First-principles data

Q: What does r²SCAN+rVV10 give for a free-standing (110) film of 3 cation layers cut from cubic (Fm-3m) ZrO2 (bare, held to its symmetry) (remark: not checked against measurements; keeps its phase only while its symmetry is held)?
A: The layer-resolved ECoN averaged over both slab faces, cation layer 1 from the surface is 5.9 and the layer-resolved ECoN averaged over both slab faces, cation layer 2 from the surface is 8.0.

Task: estimate the r²SCAN+rVV10 result for a free-standing (111) slab of polar orthorhombic (Pca21) HfO2 with 5 cation layers (c as polar axis, both surfaces N-substituted, each with 1 × 2 N replacing 1 × 3 O per 45 Å²) (remark: not checked against measurements).
Answer: effective coordination number in cation layer 1, counted from the positively polarized surface 5.4, effective coordination number in cation layer 2, counted from the positively polarized surface 6.4, effective coordination number in cation layer 3, counted from the positively polarized surface 6.8, effective coordination number in cation layer 4, counted from the positively polarized surface 6.6 and effective coordination number in cation layer 5, counted from the positively polarized surface 5.2

Q: What does r²SCAN+rVV10 give for a free-standing (001) film of 6 cation layers cut from anatase (I41/amd) TiO2 (2×2 cell, with 3 H2O taken up on each face per 57 Å² cell) (remark: not checked against measurements)?
A: The layer-resolved ECoN averaged over both slab faces, cation layer 1 from the surface is 5.2, the layer-resolved ECoN averaged over both slab faces, cation layer 2 from the surface is 5.9 and the layer-resolved ECoN averaged over both slab faces, cation layer 3 from the surface is 6.0.

Task: estimate the r²SCAN+rVV10 result for a free-standing (100) slab of polar orthorhombic (Pca21) Hf0.5Zr0.5O2 with 6 cation layers (P along c, Hf and Zr ordered on alternate planes, F substituted for 1 O per 26 Å² on each face, 2 F per O removed) (remark: not checked against measurements).
Answer: effective coordination number in cation layer 1, counted from the positively polarized surface 6.1, effective coordination number in cation layer 2, counted from the positively polarized surface 6.6, effective coordination number in cation layer 3, counted from the positively polarized surface 6.7, effective coordination number in cation layer 4, counted from the positively polarized surface 6.7, effective coordination number in cation layer 5, counted from the positively polarized surface 6.6 and effective coordination number in cation layer 6, counted from the positively polarized surface 6.0